DFT results

With DD-RSH-CAM, we obtain for Zn replacing In (Zn_In) in cubic AlIn3As4 (P-43m) (ordered alloy) a Zn–As nearest-neighbour bond length for charge -1 of 2.49 Å and an off-centre displacement of the Zn atom at charge -1 of 0.01 Å.